We ran B3LYP-D4/C-PCM on the intermediate in the aqueous cleavage of the B-O bond of B(OH)2-OSi(OH)3 (a cluster model of borosilicate glass) by H3PO4 (3 further explicit waters, etchant at 1 mol/L, associative path; at this point: adduct) and found that its internuclear distance of the scissile B–O bond to the leaving group is 1.450 Å.
When dimethylbis(methylcyclopentadienyl)hafnium adsorbed on a full inhibitor layer of bis(dimethylamino)dimethylsilane (bound by SiMe2(NMe2)2 + H* → SiC4H12N* + C2H7N; 1.7 per nm²) on amorphous HfO₂ film surface with an areal OH density of 6.7/nm² (1.19 nm² cell) is calculated with transition-state theory on optB88-vdW//r2SCAN+rVV10 (remark: not checked against measurements; crowded by its periodic images; one patch of a glass that a learned potential made; with estimated vibrations), the activation energy of non-dissociative desorption at 250 °C (Arrhenius) is 0.83 eV, the lg(k_des/s⁻¹), molecular desorption, T = 150 °C is 8.5, the lg(k_des/s⁻¹), molecular desorption, T = 250 °C is 10.4 and the lg(k_des/s⁻¹), molecular desorption, T = 350 °C is 11.7.
When an O atom (neighbours Ga at 1.82 Å (which has 4 O), In at 2.10 Å (4 O), In at 2.23 Å (5 O); 3.16 Å from the defect) at an O vacancy (charge +2; the missing O was bonded to 1 In and 2 Zn; nearest metals In at 2.3 Å, Zn at 2.5 Å, Zn at 2.8 Å, Ga at 3.2 Å and Ga at 3.4 Å) in low-density amorphous InGaZnO₄ (4.75 g/cm³) (1 eV broadening, energy scale calibrated to ZnO's measured peak) is calculated with r2SCAN with half a core hole (remark: such values missed their lab check; a learned potential made the glass), the O K-edge onset energy (σ = 0.25 Mb) is 530.53 eV, the center of gravity of the O K-edge absorption from 528 to 548 eV is 538.45 eV, the energy of the 1st of 3 peaks in the oxygen K-edge X-ray absorption spectrum is 534.2 eV, the energy of the 2nd of 3 peaks in the O K-edge XANES is 538.4 eV and the oxygen K-edge NEXAFS peak position (3rd peak out of 3) is 544.0 eV.
We ran scalar-relativistic ωB97M-V on the vanadium–mercury neutral-atom pair in isolation (lowest electronic state found, classical scattering by the repulsive part of the potential, by centre-of-mass energy) (remark: not checked against measurements) and found that its momentum-transport cross section for collisions at 100 eV is 4.63 Å², its momentum-transport cross section for collisions at 300 eV is 2.87 Å², its momentum-transport cross section for collisions at 1000 eV is 1.60 Å² and its momentum-transport cross section for collisions at 3000 eV is 0.866 Å².
When Bi₂Zr (Pnnm) (r2SCAN structure, axes c < a < b) is calculated with LAK + Boltzmann transport with a constant mean free path (remark: not checked against measurements; without dispersion, so weakly bound layers or chains may lie too far apart), the transverse ordinary magnetoresistance Δρ/ρ0 (three-axis mean, B × mean free path = 100 T·nm) is 5.3 %, the transverse ordinary magnetoresistance Δρ/ρ0 (three-axis mean, B × mean free path = 1000 T·nm) is 120 %, the three-axis-averaged longitudinal orbital magnetoresistance at Bλ = 100 T·nm is 1.9 % and the three-axis-averaged longitudinal orbital magnetoresistance at Bλ = 1000 T·nm is 18 %.
We ran r2SCAN+rVV10//rev-vdW-DF2 on MoO(NH₂)Cl* → MoO(NH)Cl* + H* on the Mo/N-terminated β-Mo₂N(001) surface (remark: the same calculation in rev-vdW-DF2 missed its lab check) and found that its transition-state energy relative to the adsorbed reactant is 1.58 eV.
When HfCp(NMe2)3 adsorbed on bare AlN(10-10) (coverage 0.59 per nm², reacted: split into HfC9H17N2 (on Al and N) and C2H6N (on Al), 1 Hf-N bond opened) is calculated with ωB97M-V//r2SCAN+rVV10 (remark: not checked against measurements; other products may be lower), the reaction energy for chemisorption from the gas, with reaction at the surface (negative = exothermic) is -5.45 eV.
When the ligand transfer F* + SiHCl(CH3)2 → Cl* + SiHF(CH3)2, which hands Cl to a top Al atom (originally bonded to 3 O and 3 F) on fluorinated α-Al2O3(0001), with 15.3 F per nm² (1.37 nm² cell) is calculated with HSE06-D3(BJ)//r2SCAN+rVV10 (remark: not checked against measurements; a surface atom is also pulled from its site; the product has a lower form), the E_rxn, isolated reactants to isolated products is 2.40 eV and the desorption energy of the product molecule is 0.91 eV.
We ran r²SCAN on AlN (wurtzite), Be content 12.5% and Hf content 12.5% of cation sites (stress-free, one quasi-random Al36Be6Hf6N48 cell) (remark: linear only in small fields) and found that its static relative permittivity εr normal to c at constant strain is 9.41 and its static dielectric tensor component ε33 at fixed strain is 15.82.
We ran r2SCAN+rVV10 on SiH3(NMe2) adsorbed on Si0.5Ge0.5(100)-(2×1), with one Cl on each dimer atom (coverage 0.82 per nm², intact) (remark: one random arrangement of the alloy) and found that its deformation energy of the substrate is 0.00 eV, its adsorbate deformation energy is 0.00 eV, its interaction energy between the distorted adsorbate and distorted surface is -0.33 eV and its nonlocal dispersion component of E_ads is -0.21 eV.
When the [CrF₂(OH)₃(H₂O)]²⁻ anion in water (octahedral, quartet) is calculated with B3LYP-D4/C-PCM with no outer waters, the internuclear distance between the most positively charged H and the O bonded to it is 0.971 Å, the zero-point vibrational energy (ZPVE) is 171.0 kJ mol⁻¹ and the chromium coordination number (CN) is 6.
We ran r2SCAN+rVV10//rev-vdW-DF2 on the reaction MoO2Cl2* + Si* → MoO2Cl* + SiCl* on Si-terminated hexagonal MoSi2(10-11) (remark: this method puts whole depositions too far uphill) and found that its energy change of the surface reaction, each species adsorbed on its own is -0.20 eV.
We ran PBE0-D3(BJ)//ωB97X-D3(BJ) on the gas-phase dissociation CrO2HEt → Cr(O)HEt + O (remark: not checked against measurements; the double hybrid and the other functionals disagree) and found that its bond strength (BDE, 0 K) is 4.85 eV.
We ran PBEsol on rescaled r2SCAN geometries (VASP) on substitutional Ge on the Al site at the (111) intrinsic stacking fault in AlSb (aluminum antimonide) (F4̄3m) (charge +1, relative to its site in the bulk on the polar fault's lower-energy side) (remark: not checked against measurements; uncertain by about 0.005 eV from the potential step across the fault) and found that its site energy at 0.5 Å from the fault center toward the cation face (hexagonal stacking) is 0.012 eV, its relative energy of the site in a hexagonally stacked layer 3.1 Å from the fault centre towards the anion-terminated face is 0.008 eV and its site energy at 4.0 Å from the fault center toward the cation face (cubic stacking) is 0.008 eV.
We ran optB88-vdW//r2SCAN+rVV10 on the reaction Et2S → C2H5S* + C2H5* (Et2S = diethyl sulfide) on bare Cu(111) (0.88 nm² cell) (remark: r2SCAN+rVV10 missed its lab check on barriers; a structure isn't fully relaxed) and found that its activation energy from the adsorbed state is 1.43 eV and its saddle-point energy relative to the isolated reactants is 0.45 eV.
We ran ωB97X-D3(BJ) on the transition state of the gas-phase protolysis MoCp(CO)2(NO) + N2H4 → Mo(NH2NH)(CO)2(NO) + CpH (singlet path) and found that its unsigned imaginary frequency νi is 1209 cm^-1 and its Hirshfeld group charge Q of the atoms originating from the first reactant is -0.11 e.
When the reaction Hf(NMe2)4 → C8H23HfN4* + H* (by C-H scission, on the surface's metal atoms; Hf(NMe2)4 = tetrakis(dimethylamido)hafnium) on bare TiN(100) (1.16 nm² cell) is calculated with r2SCAN+rVV10 (remark: this method missed its lab check on barriers; crowded by its periodic images), the activation energy from the adsorbed state is 0.97 eV and the saddle-point energy relative to the isolated reactants is -2.06 eV.
We ran ωB97M-V//ωB97X-D3(BJ) on the gas-phase dissociative electron attachment e⁻ + OMCTS → C7H21O4Si4⁻ (SMILES C[Si]1O[Si](C)(C)O[Si](C)(C)O[Si](C)(C)O1) + CH3 (parent molecule: octamethylcyclotetrasiloxane) (remark: not checked against measurements) and found that its thermochemical onset at 0 K is 2.67 eV.
When the gas-phase reaction Zr(MeCp)2Me(OMe) + NH3 → Zr(MeCp)2Me(NH2) + MeOH is calculated with ωB97M(2)//PBE0-D3(BJ) (remark: not checked against measurements), the ΔH(298 K) of reaction is 66.6 kJ mol⁻¹.
We ran rev-vdW-DF2 on the breakup of surface-bound SiClOC(CH₃)(CHC(CH₃)(O)) into surface-bound acac and SiCl fragments on the IrSi(011) slab terminated by silicon (bulk cell edges b < a < c) (acac: acetylacetonate) (remark: not checked against measurements) and found that its energy change of the surface reaction, each species adsorbed on its own is 0.76 eV.
When a recoiling O atom in SiO2 (α-quartz structure, bonded to 2 Si, 180-atom cell at 0 K, kicked along [-0.78 1 -0.22 -0.16], 89° from pointing at a bonded neighbour, on a line that passes 0.8 Å from the O atom 3.5 Å ahead, one trajectory after a recoil of 13.1 eV) is calculated with r2SCAN molecular dynamics, the potential energy relative to the perfect crystal at 2.68 fs is 0.55 eV, the potential energy relative to the perfect crystal at 4.48 fs is 1.47 eV, the potential energy relative to the perfect crystal at 6.29 fs is 2.72 eV, the potential energy relative to the perfect crystal at 8.17 fs is 4.13 eV, the potential energy relative to the perfect crystal at 12.3 fs is 6.95 eV and the potential energy relative to the perfect crystal at 18.78 fs is 9.78 eV.
We ran r2SCAN+rVV10 on the reaction HfCp(NMe2)3 → Hf(C5H5)(NMe2)2* + NMe2* (HfCp(NMe2)3 = (cyclopentadienyl)tris(dimethylamido)hafnium) on H-covered Ru(0001) (1 ML, fcc sites) (1.01 nm² cell) (remark: not checked against measurements) and found that its ΔE_rxn (separated reactants → adsorbed products) is -0.02 eV.
We ran ωB97X-D3(BJ) on the gas-phase proton-transfer reaction ScCl₃ + HI → ScCl₂I + HCl and found that its Sc–Cl bond distance (reacting bond, first reactant) is 2.27 Å, its Mayer bond order (MBO) of the reactive Sc–Cl bond in the first reactant is 1.09, its atomic charge of Sc in the first reactant from Hirshfeld population analysis is 0.70 e, its R_H–I (reacting bond in reactant 2) is 1.61 Å and its Mayer's bond order for the reacting hydrogen-iodine bond in the second-listed reactant is 0.99.
We ran HSE06 on interstitial H near the interface of SiO2 on 4H-SiC(1-100) (2.3 Å into the amorphous SiO2 from interface 1, bonded to 1 O at charge +1, bonded to 1 O at charge -1) (remark: one site in one model; the H stays a proton, with its electrons on the stack's own atoms) and found that its total spin moment in charge state 0 is 1 μB, its closest-neighbor bond length of the H atom, to O, charge state 0 is 0.964 Å, its IAO charge of the H atom, charge state 0 is 0.40 e and its maximum Hirshfeld spin moment on a single atom (C), charge state 0 is 0.57 μB.
We ran r2SCAN+rVV10 on antipolar orthorhombic (Pbca) Hf0.5Zr0.5O2 with Ga on 6.25% of the cation sites and compensating vacancies on 1.56% of the O sites (clamped to the polar phase's (001) plane at +1% biaxial strain, in its own lowest orientation, one quasi-random Hf15Zr15Ga2O63 cell) (remark: not checked against measurements) and found that its ΔE vs. polar Pca21 film is -4.6 meV per formula unit.
We ran GGA-PBEsol on the band of the symmetric Si-Cl stretch of Cl bonded to Si (mixed with the Ge-Si stretch of Si bonded to three Cl and Ge; skeletal bend at Si bonded to three Cl and Ge; one mode per cell) at the reacting site after the step SiCl2(g) + Cl* → SiCl3* (at a surface Ge atom next to Ge) on Si(001)-(2×1) surface covered with adsorbed chlorine (2.4 nm² cell) (remark: the product may have lower forms) and found that its band position (harmonic approximation) is 498 cm^-1.
We ran HSE06 on a complex of a N vacancy defect and H at an interstitial site in beta-silicon nitride (in its lowest form at each charge) (remark: not checked against measurements) and found that its ΔE_form at ε_vol = -1.5% (hydrostatic), q = +2, EF at VBM is 70 meV, its ΔE_form at ε_vol = +1.5% (hydrostatic), q = +2, EF at VBM is -82 meV, its formation energy at -2% (001) biaxial strain relative to the unstrained crystal, charge state +2, Fermi level at the valence band maximum is 218 meV, its change in defect formation energy at -1% strain under uniaxial stress along [100] for charge state +2, most favorable orientation, Fermi level at the VBM is 15 meV and its change in defect formation energy at +1% strain under uniaxial stress along [100] for charge state +2, most favorable orientation, Fermi level at the VBM is -63 meV.
We ran r2SCAN+rVV10 on graphene with an adsorbed Ag_6 cluster (lowest flat-lying form) and found that its shortest Ag-Ag distance in the cluster is 2.65 Å, its shortest adsorbate–C(surface) distance is 3.28 Å, its cluster net charge from Bader analysis is 0.08 e, its sum of the Hirshfeld spin moments of the cluster atoms is 0.0 μB and its cluster adhesion energy referenced to the unrelaxed gas-phase cluster in its supported shape (positive means bound) is 1.08 eV.
When SiCl₃OCH(CH₂N(CH₃)₂)(CH₃)* on NiSi₂(111) (Si-terminated) is calculated with rev-vdW-DF2 (remark: this method missed its lab check), the E_ads (negative if bound) is -1.15 eV and the formation energy (against CH4(g), NH3(g), H2O(g), SiH4(g), HCl(g) and H2(g)) is 0.02 eV.
When a shorted capacitor of polar (Pca21) HfO2 (001) between Ta(110) electrodes (8 cation planes thick, bcc Ta strained to fit the film, abrupt single-domain model, polarization counted from cubic fluorite) is calculated with PBEsol on r2SCAN+rVV10 geometries (remark: not checked against measurements), the out-of-plane electric field Ez inside the film (negative if antiparallel to P) is 2.6 MV/cm.
When a single Ir adatom on Ir(111) with Ru in a quarter of its top layer is calculated with r2SCAN+rVV10 (remark: the added element's arrangement is assumed), the dTS(ad–Ir), shortest, lowest-barrier hop is 2.40 Å, the hTS of the easiest hop (zero at the clean surface's outermost atom) is 1.92 Å, the Bader charge at the saddle point of the lowest-barrier hop is -0.09 e and the magnitude of the Hirshfeld atomic spin population N↑ − N↓ of the adatom at the easiest hop's saddle point is 1.27 μB.
When O₂ adsorption on Ni-terminated δ-Ni₂Si(100), axes ordered b < a < c is calculated with rev-vdW-DF2 (remark: this method missed its lab check; some starts fell apart, so it may be short-lived), the E_ads (negative if bound) is -1.79 eV and the ΔE_form (ref. H₂O(g) and H₂(g)) is 3.06 eV.